Computed values

- RbLiBa2Cl6 (P4/mmm), at a pressure of 3 GPa: DFT-PBE volume 38.0 Å³/atom